Calculated properties

Compound	Space group	System	Functional	Result
AlN	-	nearest-neighbor Hf_Al–O_N pair, charge -2, atom: Al with 1 O at 1.88 Å and 3 N at 1.95 to 1.97 Å, 1.9 Å from the defect	DFT (r2SCAN)	QTAIM atomic charge of Al in the ground state 2.12 e; defect-induced change in the Bader charge on aluminum -0.28 e
α-Al2O3(1-102) after hydroxylation, with 4.1 OH/nm² in terminal and 4.1 OH/nm² in bridging positions	-	surface Al atom (bonded to 5 O, and to N of the adsorbate; 1.6 Å below the adsorbate-free surface's top heavy atom) beside intact adsorbed aniline, surface coverage 0.82 nm⁻²	r²SCAN on r²SCAN+rVV10 geometries	Q_Bader of Al (ground state) 2.50 e; final-state Bader charge of Al, including the core-hole charge 2.91 e
zinc-blende AlAs	F-43m	vacancy of As next to interstitial H, charge +2, atom: Al with 1 H at 1.66 Å and 3 As at 2.46 to 2.47 Å, 1.7 Å from the defect	DFT (r2SCAN)	QTAIM atomic charge of Al in the ground state 2.04 e; defect-induced change in the Bader charge on aluminum 0.05 e